Computed values

When a neutral tellurium monovacancy (site 3 of 3) in Ba₂AlTe₄ (P2₁/m, #11) (pure-element reservoirs, 28-atom supercell) is calculated with HSE06 (remark: doubtful: it includes the strain energy of another functional's geometry), the E_form is 0.65 eV.
When a neutral selenium monovacancy (site 2 of 2) in Ba₂SiSSe₃ (P2₁/m, #11) (pure-element reservoirs, 28-atom supercell) is calculated with PET-OMat-S (machine-learned potential), the E_form is 2.23 eV.
We ran PET-OMat-S+D3(BJ) (machine-learned potential) on a neutral tin monovacancy (site 2 of 2) in ordered Zr₀.₅Ti₀.₅SnSe₄ (P3m1, #156) (pure-element reservoirs, 48-atom supercell) and found that its E_form is 4.30 eV.
We ran r²SCAN on a neutral gallium monovacancy (site 7 of 7) in ordered Ga₀.₈₇₅Al₀.₁₂₅As₀.₈₇₅Sb₀.₁₂₅ (R3m, #160) (pure-element reservoirs, 48-atom supercell) and found that its E_form is 3.54 eV.
We ran WC on a neutral zinc antisite on the tungsten site in HfWZn₄ (F4̄3m, #216) (pure-element reservoirs, 24-atom supercell) (remark: doubtful: it includes the strain energy of another functional's geometry) and found that its E_form is -0.36 eV.
We ran r²SCAN+rVV10 on a neutral antimony monovacancy in Ni₉Zn₂Sb (P4/mmm, #123) (pure-element reservoirs, 48-atom supercell) (remark: doubtful: it includes the strain energy of another functional's geometry) and found that its E_form is 2.89 eV.
When a neutral titanium antisite on the indium site in Ti₂WIn (P4/mmm, #123) (pure-element reservoirs, 32-atom supercell) is calculated with PBEsol, the E_form is 1.13 eV.
When a neutral tellurium monovacancy (site 4 of 6) in MgCd₂Zn₃Te₆ (Pm, #6) (pure-element reservoirs, 24-atom supercell) is calculated with rMS-RPBEl (remark: doubtful: it includes the strain energy of another functional's geometry), the E_form is 2.46 eV.